Calculated properties

Q: What does r2SCAN+rVV10 on r2SCAN geometries give for (111) cleavage through a layer of interstitial H in Ge (germanium) [Fd-3m] (2 H per primitive in-plane unit cell (planar density 14.31 × 10¹⁴ cm⁻²), electrically neutral cell, fracture plane between layers originally 2.46 Å apart) (remark: not checked against measurements; the guests by themselves already part the crystal)?
A: The change in rigid work of separation per H atom relative to the pure crystal is -1.14 eV, the rigid-block cohesive strength estimated at the separation of maximum traction in r2SCAN is 0.47 GPa and the relative change in peak traction compared with the pure crystal, estimated at the r2SCAN peak opening is -97.3 %.

Task: estimate the r2SCAN+rVV10 on r2SCAN geometries result for (10-10) cleavage through a layer of interstitial H in AlN (aluminum nitride) [P6_3mc] (wurtzite-type, 1 H per 2 planar primitive cells (3.24 at./nm²), electrically neutral cell, fracture through the 1.79 Å gap between atomic planes, Al and N in the outermost layer of each face) (remark: not checked against measurements).
Answer: change in rigid work of separation per H atom relative to the pure crystal -1.11 eV, rigid-block cohesive strength estimated at the separation of maximum traction in r2SCAN 42.2 GPa and relative change in peak traction compared with the pure crystal, estimated at the r2SCAN peak opening -6.9 %

Task: estimate the r²SCAN result for (111) cleavage through a layer of interstitial H in C (carbon) [Fd-3m] (1 H per primitive in-plane unit cell (planar density 18.24 × 10¹⁴ cm⁻²), electrically neutral cell, fracture plane between layers originally 1.54 Å apart) (remark: not checked against measurements; the guests by themselves already part the crystal).
Answer: change in rigid work of separation per H atom relative to the pure crystal -3.85 eV

Task: estimate the r²SCAN result for (111) cleavage through a layer of interstitial H in Si (silicon) [Fd-3m] (2 H per primitive in-plane unit cell (planar density 15.61 × 10¹⁴ cm⁻²), electrically neutral cell, fracture plane between layers originally 2.36 Å apart) (remark: not checked against measurements; the guests by themselves already part the crystal).
Answer: change in rigid work of separation per H atom relative to the pure crystal -1.27 eV, maximum traction under rigid separation 0.05 GPa and change in peak cohesive stress (σ_max − σ_max,pure)/σ_max,pure -99.8 %

Q: What does PBEsol on rescaled r2SCAN geometries give for (0001) cleavage through a layer of interstitial H in SiC (silicon carbide) [P6_3mc] (4H phase, planar H concentration 12.2 at./nm², i.e. 1 per primitive surface unit cell, electrically neutral cell, plane spacing d = 1.89 Å at the cut, Si termination facing C termination) (remark: not checked against measurements; may depend on the slab's thickness; the guests by themselves already part the crystal)?
A: The change in rigid work of separation per H atom relative to the pure crystal is -3.97 eV.

Task: estimate the r2SCAN+rVV10 on r2SCAN geometries result for (0001) cleavage through a layer of interstitial H in Ru (ruthenium metal) [P6_3/mmc] (2 H per primitive in-plane unit cell (planar density 31.58 × 10¹⁴ cm⁻²), electrically neutral cell, fracture plane between layers originally 2.13 Å apart) (remark: not checked against measurements).
Answer: change in rigid work of separation per H atom relative to the pure crystal -0.43 eV, rigid-block cohesive strength estimated at the separation of maximum traction in r2SCAN 32.5 GPa and relative change in peak traction compared with the pure crystal, estimated at the r2SCAN peak opening -20.9 %

Q: What does RPBE on rescaled r2SCAN geometries give for (100) cleavage through a layer of interstitial H in Mo (molybdenum) [Im-3m] (2 H per primitive in-plane unit cell (planar density 20.14 × 10¹⁴ cm⁻²), electrically neutral cell, fracture plane between layers originally 1.58 Å apart) (remark: not checked against measurements; may be of another magnetic state)?
A: The change in rigid work of separation per H atom relative to the pure crystal is -1.03 eV, the rigid-block cohesive strength estimated at the separation of maximum traction in r2SCAN is 26.5 GPa and the relative change in peak traction compared with the pure crystal, estimated at the r2SCAN peak opening is -28.5 %.

Task: estimate the r2SCAN+rVV10 on rescaled PBEsol geometries result for cleavage through a sheet of interstitial H in the (0001) plane of Co [P63/mmc] (38.25 H per nm² or 2 per primitive cell of the plane, neutral cell, cut between atomic planes 1.98 Å apart) (remark: not checked against measurements).
Answer: change in rigid work of separation per H atom relative to the pure crystal -0.22 eV, peak tensile stress in unrelaxed cleavage, approximated by the stress at PBEsol's peak-stress opening 32.1 GPa and estimated change in peak cohesive stress (σ_max − σ_max,pure)/σ_max,pure at the PBEsol peak-traction opening -13.2 %